Calculated properties

Hf4N5Zr in #71, (010) slab, 4.5 Å thin film / PBE / mean NN distance 2.235 Å / slab thickness between the outermost nuclei 2.468 Å / minimum atomic pair distance r_min 2.200 Å
CHf2In MAX phase in #194, neutral hafnium vacancy, supercell size: 32 atoms, reference: pure elements / PET-MAD-S 1.6 (machine-learned potential) / E_form 4.27 eV
InN, (11-20) slab, 5.4 Å thin film / PBE+D3(BJ) / E_vac − E_CBM 4.83 eV; vs experiment: InN (P63mc): electron affinity 5.8 eV (approximate)
MgSe2Zn in #123, (110) slab, 10.9 Å thin film / PBE / surface energy per unit area 0.20 J/m^2
YScInN3 in Imm2 / PBEsol / computed band gap 1.13 eV
TiNbRu4Al2 in R-3m, neutral Ti-on-Nb antisite, 32-atom cell / rev-vdW-DF2 (remark: doubtful) / mean density of states in a window of roughly ±0.4 eV centred on E_F 0.533 states/eV per atom
Cr2NiTe4 in #12, (001) slab, 11.9 Å thin film / PBE / mean NN distance 2.617 Å / slab thickness between the outermost nuclei 11.06 Å / minimum atomic pair distance r_min 2.556 Å
GeO4Ti in #88, (001) slab, 10.2 Å thin film / LDA / VBM depth below vacuum 7.36 eV
BiSbTe3 in #160, ultrathin sheet, number of layers: 2 / PBE+D3(BJ) / mean NN distance 3.056 Å / distance between the outermost atomic planes 17.54 Å / average layer spacing d_avg 10.07 Å
NbSSe in #186, ultrathin sheet, number of layers: 2 / PBE+D3(BJ) / mean NN distance 2.511 Å / distance between the outermost atomic planes 9.416 Å / average layer spacing d_avg 6.170 Å
wurtzite CdSe in P63mc, (10-10) surface, 18.7 Å film / PBEsol / E_vac − E_CBM 4.76 eV; vs experiment: CdSe (wurtzite, P63mc): electron affinity 4.95 eV (300 K)
BiSb in #160, (11-20) slab, 8.8 Å thin film / PBEsol (remark: doubtful: the gap is so narrow that the bands may be crossed or inverted) / computed band gap 0.14 eV
Ge2Sc2SeTe4 in #8, (010) slab, 5.8 Å thin film / HSE06 / E_vac − E_CBM 3.39 eV
Al2NbRu in #119 / rSCAN / mean density of states in a window of roughly ±0.2 eV centred on E_F 0.474 states/eV per atom / mean Fermi speed 4.144 10⁵ m/s
MgAl4 in R-3m, (10-11) surface, 5.0 Å film / LDA (remark: doubtful: it includes the strain energy of another functional's geometry) / surface energy per unit area 1.02 J/m^2
B2ScTa in #31, (100) slab, 6.3 Å thin film / PBEsol / vacuum work function 3.67 eV